Calculations on the gas-phase reaction Zn(OiPr)2 + H2O → Zn(OH)(OiPr) + iPrOH with r2SCAN-D4//PBE0-D3(BJ) (remark: not checked against measurements; the saddle lies below the separated products; the reactants first form a complex; the barrier from the reactants' complex may be much higher) yield an enthalpy of activation at 298 K (one step, relative to separated reactants) of -29.6 kJ/mol.
With ωB97M-V without VV10//ωB97X-D3(BJ), we obtain for gaseous SiMe2(NiPr2) (name: (diisopropylamido)dimethylsilicon) (remark: not checked against measurements) an isotropic static electronic polarizability of 21.2 Å3.
With r2SCAN+rVV10, we obtain for the band of the skeletal bend at CH bonded to two C and Hf (the lower in wavenumber of 2 such; one mode per cell) at the reacting site after the step O-H* + Hf(MeCp)2Me(OMe) → O-Hf(MeCp)2(OMe)* + CH4 on hydroxylated (0001) surface of α-Al2O3 at a bridging OH coverage of 15.3 nm⁻² (simulation cell of 1.4 nm²) (remark: the product may have lower forms) a participation of the named motion in the band of 69 %.
Calculations on a neutral Cd atom interacting with a neutral Bi atom in vacuum (lowest-energy electronic solution found) with scalar-relativistic r2SCAN yield an energy of the next electron configuration found above the lowest at 2.6 Å separation of 0.29 eV and an energy of the next electron configuration found above the lowest at 2.8 Å separation of 0.58 eV.
With PBE0-D3(BJ)//ωB97X-D3(BJ), we obtain for the gas-phase dissociation ZnMe(NEtMe) → ZnMe + NEtMe (remark: not checked against measurements) a bond dissociation energy at 0 K of 2.85 eV.
With harmonic transition-state theory on RPBE//rev-vdW-DF2, we obtain for the reaction of adsorbed AlH3F with adsorbed WOF3 to form adsorbed WHOF3 and AlH2F on W(110) (remark: the saddle is only one stage's, and another may be higher; DFT didn't follow the whole path) a log₁₀(k_1/s⁻¹), forward step, per site with θ = 1 for each adsorbed reactant, T = 200 °C of -2.3, a log₁₀(k_1/s⁻¹), forward step, per site with θ = 1 for each adsorbed reactant, T = 300 °C of 0.4, a log₁₀(k_1/s⁻¹), forward step, per site with θ = 1 for each adsorbed reactant, T = 400 °C of 2.3 and a log10 of the reverse reaction rate per site in s⁻¹ at unit coverages and 300 °C of 6.8.
With r2SCAN meta-GGA, we obtain for layered hexagonal GaN doped with 16.7 cat% Y, held flat (epitaxially strained to the (0001) plane of the wurtzite phase at -1% biaxial strain, single Ga40Y8N48 SQS) (remark: not checked against measurements) an a-axis lattice constant of 3.259 Å and a unit-cell dimension along the c axis of 5.424 Å.
With HSE06 hybrid DFT, we obtain for Se at the O position (Se_O) in β-gallium sesquioxide (4i lattice site, nearest-neighbour shell of 3 Ga atoms, mean separation 1.91 Å) (remark: this charge state isn't settled) a d_min(Se–O), q = +6 of 1.70 Å, an off-center displacement of Se (charge state +6) of 1.66 Å, a d_min(Se–O), q = +4 of 1.78 Å, an off-center displacement of Se (charge state +4) of 0.81 Å, a d_min(Se–O), q = +2 of 1.84 Å and an off-center displacement of Se (charge state +2) of 0.67 Å.
Calculations on AlBrI adspecies on the Al termination of Al3Ti(110) with rev-vdW-DF2 (remark: this method missed its lab check) yield a formation energy relative to Al(s), HBr(g), HI(g) and H2(g) of -3.59 eV.
With PW6B95-D3(BJ)//ωB97X-D3(BJ), we obtain for the gas-phase reaction Si(OCH3)3(CH2CH2CH3) + Si(OH)2(OSiH3)2 → Si(OCH3)2(CH2CH2CH3)(OSi(OH)(OSiH3)2) + CH3OH (second reactant: a molecular model of a geminal silanol; surface modeled: silica) (remark: not checked against measurements) a 298 K activation enthalpy for the singlet channel measured from the separated-reactant asymptote of 48.4 kJ/mol.
Calculations on interstitial F (F_i) diffusion in trigonal Ta2N (tantalum heminitride) [P-31m, No. 162] (along the fastest axis, which lies in the (001) plane, F2 pressure of 1 bar, dilute-solution approximation, ignoring compound phases) with RPBE + harmonic transition-state theory on rescaled r2SCAN geometries and vibrations (remark: not checked against measurements; reaching this path from the most stable site may cost more) yield a log10 P (permeability in atoms/m/s, T = 100 °C) of 2.2, a log10 P (permeability in atoms/m/s, T = 400 °C) of 9.0 and a log10 P (permeability in atoms/m/s, T = 800 °C) of 12.3.
With transition-state theory on r2SCAN+rVV10, we obtain for the reaction O-H* + Ru(EtCp)2 → O-Ru(EtCp)* + EtCpH (Ru(EtCp)2 = bis(ethylcyclopentadienyl)ruthenium) at a full inhibitor layer of trimethoxy(propyl)silane (bound by Si(nPr)(OMe)3 + H* → SiC5H13O2* + CH4O; 2.0 per nm²), less one molecule per cell, on amorphous WO3 with 4.1 OH per nm² (a model of tungsten's native oxide) (1.46 nm² cell, gas at 10 Pa) (remark: not checked against measurements; from a constrained structure, not a true saddle; one patch of a glass that a learned potential made; with estimated vibrations) an Arrhenius activation energy of the reaction from the adsorbed state at 250 °C of 1.04 eV, a base-10 logarithm of the Arrhenius A factor for reaction from the adsorbed precursor state in s⁻¹ at 250 °C of 13.2, a base-10 logarithm of the unimolecular rate constant from the adsorbed state in s⁻¹ at 250 °C of 3.1 and a log10 of the reactive sticking coefficient at 250 °C of -8.8.
Calculations on Si at the Sb position (Si_Sb) in orthorhombic diantimony triselenide (at the 4c position, 5 × Se at ⟨d⟩ = 2.84 Å, Δμ = 0 for every species exchanged, relative to its elemental phase) with HSE06 hybrid DFT (remark: a lower state may be missing; not checked against measurements) yield a midgap formation energy of 0.19 eV, a lowest-formation-energy charge state at midgap of 1 e and a defect formation energy of the +1 charge state for E_F at the valence band edge of -0.54 eV.
With r2SCAN-D4//ωB97X-D3(BJ), we obtain for the gas-phase dissociation AlMe2(iPr) → AlMe(iPr) + CH3 (remark: not checked against measurements) a bond dissociation energy at 0 K of 3.24 eV.
Calculations on the gas-phase reaction SiH2Cl2 → SiCl2 + H2 with r2SCAN+rVV10//PBE0-D3(BJ) (remark: the same calculation in ωB97M-V missed its lab check on main-group barriers) yield an activation enthalpy of an individual reaction step at 298 K of 289.6 kJ/mol.
With ωB97M-V/SMD//B3LYP-D4 with no outer waters, we obtain for the aqueous conversion of [Co(H2PO4)(H2O)5]⁺ (octahedral, quartet, ligand bound by 1 phosphoryl O, protonated at phosphoryl O ×2) to [Co(H2PO4)(H2O)4]⁺ (trigonal bipyramidal, quartet, ligand bound by 1 phosphoryl O, protonated at phosphoryl O ×2) (balanced by liquid water; ligand, in any protonation state: phosphate) (remark: not checked against measurements) a standard Gibbs energy change (ΔG°, 25 °C) of 21.4 kJ/mol.
With HSE06 hybrid DFT, we obtain for interstitial K in alpha-quartz SiO2 [P3221] (net spin 1 μB at charge 0 and 0 μB at charge -1, in a metastable form at charge -1) (remark: one charge is never the lowest (negative U); such values missed their lab check) an emission linewidth at 0 K for hole capture by the -1 charge state of 0.75 eV.
With binary-encounter-Bethe (BEB) theory on Hartree-Fock orbitals with an ωB97M-V threshold, we obtain for gaseous Cu(allyl)2 (name: bis(allyl)copper) (remark: not checked against measurements; its ionization threshold is unsure; Hartree-Fock's electronic state may differ from DFT's) a total ionization cross section at an incident electron energy of 50 eV of 16.1 Å², a total ionization cross section at an incident electron energy of 70 eV of 17.2 Å², a total ionization cross section at an incident electron energy of 100 eV of 17.0 Å², a total ionization cross section at an incident electron energy of 200 eV of 13.9 Å², a total ionization cross section at an incident electron energy of 500 eV of 8.54 Å² and a total ionization cross section at an incident electron energy of 1000 eV of 5.31 Å².
Calculations on S-site F in free-standing 1T-PtS2 single layer with r2SCAN+rVV10 + spin-orbit coupling (remark: such values missed their lab check) yield a transition level ε(+/0) measured from the VBM of 0.81 eV, a transition level ε(+/0) measured down from the CBM of 1.21 eV, a (+1/0) transition level referenced to vacuum of -5.79 eV, a transition level ε(0/−) measured from the VBM of 1.92 eV, a transition level ε(0/−) measured down from the CBM of 0.10 eV and a (0/-1) transition level referenced to vacuum of -4.68 eV.
Calculations on interstitial Ru (Ru_i) in c-elemental silicon (each chemical potential set to the energy per atom of the pure element) with rev-vdW-DF2 with HSE06 band edges (remark: a lower state may be missing; not checked against measurements) yield a midgap formation energy of 1.80 eV and a lowest-formation-energy charge state at midgap of 0.00 e.
With r2SCAN meta-GGA, we obtain for an O atom (bonded to 1 Ga and 2 Zn; 3.06 Å from the defect) at an O vacancy (charge 0; the missing O was bonded to 1 In, 1 Ga and 1 Zn; nearest metals Zn at 1.4 Å, Ga at 1.7 Å, In at 1.9 Å, Zn at 2.8 Å and Zn at 3.4 Å) in low-density amorphous structure of InGaZnO4 at 5.53 grams per cubic centimetre (remark: such values missed their lab check; a learned potential made the glass) a ¹⁷O quadrupolar coupling constant C_Q of 4.63 MHz and an asymmetry parameter of the nuclear quadrupole interaction of 0.54.
Calculations on the aqueous cleavage of the Y-O bond of Y(OH)2(H2O)-OSi(OH)3 (a cluster model of a silicate of Y) by HF with H3O⁺ (3 further explicit waters, etchant at 1 mol/L, its parts already together, a path on which the metal first binds the new group) with r2SCAN-D4/SMD//B3LYP-D4 (remark: this method missed its lab check; in ωB97M-V/SMD it lies below a neighboring minimum, so is no barrier from that side; includes the metal's uptake of water; the metal may hold too few waters; forms with a further bridge, which can be much lower, were left out) yield a TS2 free energy vs. free reactants (2 H transfers, 25 °C) of -148.8 kJ/mol and a Gibbs free energy change from the isolated reactants to transition state 3 (yttrium–oxygen bond scission) at 25 °C of -125.4 kJ/mol.
With r2SCAN meta-GGA, we obtain for Sn on Zn's site next to interstitial H in wurtzite ZnO [P63mc] (charge +1, Cs symmetry, local vibrational mode: the 4th highest of 4, mostly of atoms other than the defect's H, in a phonon gap) (remark: its lab check passed, but had no case like this) a harmonic vibrational frequency of 342 cm⁻¹, an ω_harm (defect H → D) of 336 cm⁻¹ and a harmonic frequency ω with an O atom 0.97 Å away from the defect's H labeled as ¹⁸O instead of ¹⁶O of 329 cm⁻¹.
With rev-vdW-DF2 on r2SCAN+rVV10 geometries, we obtain for one H2O molecule on free-standing monolayer h-BN with a four-atom hole (one N and its three neighbours) whose 6 rim atoms are replaced by O (remark: r2SCAN+rVV10 missed its lab check on the few such cases measured) a physisorption energy E_phys (negative if exothermic) of -0.380 eV.